crystal, space group, system, functional, remark, magnetization M [μ_B/atom], experiment
Cd₄MnSe₂Te₃, "Imm2, #44", -, hybrid DFT (HSE06), not the ground state, 0.50, -
MnRh, Pm-3m, -, MS2, -, 2.05, -
L12 MnNi₃, "Pm3̄m, #221", -2% [001] uniaxial strain, DFT (r2SCAN), -, 1.39, "unstrained MnNi3 (Pm-3m): saturation moment per atom 1.015 μB (ordered, annealed 3 weeks at 470 C, extrapolated to infinite field and 0 K, specific magnetization)"
CaMnF₆, "R3̄, #148", "(0001) biaxial strain, ε = +1.5%", WC, -, 0.38, -
CdNiC2O6, R-3, -1% biaxial strain in the (0001) plane, r²SCAN+rVV10, -, 0.20, -
inverse perovskite Er₃InN, -, -, DFT-PBEsol, -, 1.58, -
NiRhF6, R-3, +1.2% biaxial strain in the (0001) plane, hybrid DFT (HSE06), -, 0.38, -
CaMn2Bi2, I4/mmm, at 0.5 GPa, optB86b-vdW, -, 0.00, -